DFT results

Q: What does r²SCAN give for BaPtF6 (R-3, No. 148)?
A: The electronic part of the relative permittivity (ε_el) is 2.73, the ionic permittivity is 4.64, the real part of the refractive index is 1.65, the optical birefringence is 0.074, the R (below E_g) is 0.061 and the electronic part of the polarisability (α_el) is 9.94 Å³ per formula unit.

Q: What does HSE give for Fe2Te4O11 (P21/c, No. 14)?
A: The electronic part of the relative permittivity (ε_el) is 4.47, the real part of the refractive index is 2.11, the optical birefringence is 0.057, the R (below E_g) is 0.128 and the electronic part of the polarisability (α_el) is 31.5 Å³ per formula unit.

Task: estimate the HSE result for In2Ga4O9 (P-3c1, No. 165).
Answer: electronic part of the relative permittivity (ε_el) 3.99, real part of the refractive index 2.00, optical birefringence 0.036, R (below E_g) 0.111 and electronic part of the polarisability (α_el) 19.0 Å³ per formula unit

Task: estimate the HSE result for Sr2FeO3 (Immm).
Answer: electronic part of the relative permittivity (ε_el) 4.16, real part of the refractive index 2.04, optical birefringence 0.180, R (below E_g) 0.117 and electronic part of the polarisability (α_el) 11.0 Å³ per formula unit

Task: estimate the HSE result for half-Heusler YAuSn.
Answer: electronic part of the relative permittivity (ε_el) 18.4, real part of the refractive index 4.29, optical birefringence 0.000, R (below E_g) 0.387 and electronic part of the polarisability (α_el) 15.3 Å³ per formula unit

Q: What does r2SCAN+U and HSE06 give for K2Co(H2P2O7)2·2H2O (P-1, No. 2)?
A: The electronic part of the relative permittivity (ε_el) is 2.27, the ionic permittivity is 3.22, the real part of the refractive index is 1.51, the optical birefringence is 0.036, the R (below E_g) is 0.041 and the electronic part of the polarisability (α_el) is 25.3 Å³ per formula unit.

Task: estimate the r²SCAN result for Ba3As2O6 (P-1, No. 2).
Answer: electronic part of the relative permittivity (ε_el) 3.55, ionic permittivity 10.6, real part of the refractive index 1.88, optical birefringence 0.029, R (below E_g) 0.094 and electronic part of the polarisability (α_el) 22.8 Å³ per formula unit

Task: estimate the r2SCAN+U and HSE06 result for FeTi(PO4)2 (P21/m).
Answer: electronic part of the relative permittivity (ε_el) 3.39, ionic permittivity 6.13, real part of the refractive index 1.84, optical birefringence 0.012, R (below E_g) 0.088 and electronic part of the polarisability (α_el) 15.1 Å³ per formula unit

Task: estimate the r²SCAN result for Th(SeO3)2 (P21/c).
Answer: electronic part of the relative permittivity (ε_el) 3.61, ionic permittivity 7.40, real part of the refractive index 1.90, optical birefringence 0.092, R (below E_g) 0.096 and electronic part of the polarisability (α_el) 15.6 Å³ per formula unit

Task: estimate the r2SCAN and HSE06 result for LuRuO4 (P21/c, No. 14).
Answer: electronic part of the relative permittivity (ε_el) 7.29, ionic permittivity 22.4, real part of the refractive index 2.70, optical birefringence 0.278, R (below E_g) 0.211 and electronic part of the polarisability (α_el) 11.3 Å³ per formula unit

Q: What does r2SCAN and HSE06 give for ZnCrTeO6 (P-31c, No. 163)?
A: The electronic part of the relative permittivity (ε_el) is 4.79, the ionic permittivity is 10.5, the real part of the refractive index is 2.19, the optical birefringence is 0.345, the R (below E_g) is 0.139 and the electronic part of the polarisability (α_el) is 13.0 Å³ per formula unit.

Task: estimate the HSE result for CaGaTaO5 (C2/c, No. 15).
Answer: electronic part of the relative permittivity (ε_el) 3.66, real part of the refractive index 1.91, optical birefringence 0.039, R (below E_g) 0.098 and electronic part of the polarisability (α_el) 11.6 Å³ per formula unit

Q: What does r²SCAN give for Sm4O4Se3 (Amm2, No. 38)?
A: The electronic part of the relative permittivity (ε_el) is 7.49, the ionic permittivity is 14.2, the real part of the refractive index is 2.74, the optical birefringence is 1.263, the R (below E_g) is 0.216 and the electronic part of the polarisability (α_el) is 34.5 Å³ per formula unit.

Task: estimate the r2SCAN and HSE06 result for MgMnN2 (R-3m, No. 166).
Answer: electronic part of the relative permittivity (ε_el) 9.85, ionic permittivity 13.6, real part of the refractive index 3.14, optical birefringence 0.905, R (below E_g) 0.267 and electronic part of the polarisability (α_el) 6.45 Å³ per formula unit

Q: What does r2SCAN+U and HSE06 give for La2FeSbO7 (Imma, No. 74)?
A: The electronic part of the relative permittivity (ε_el) is 4.37, the ionic permittivity is 17.9, the real part of the refractive index is 2.09, the optical birefringence is 0.081, the R (below E_g) is 0.125 and the electronic part of the polarisability (α_el) is 18.7 Å³ per formula unit.

Task: estimate the HSE result for CaBi2O4 (C2/m, No. 12).
Answer: electronic part of the relative permittivity (ε_el) 4.35, real part of the refractive index 2.08, optical birefringence 0.344, R (below E_g) 0.124 and electronic part of the polarisability (α_el) 15.3 Å³ per formula unit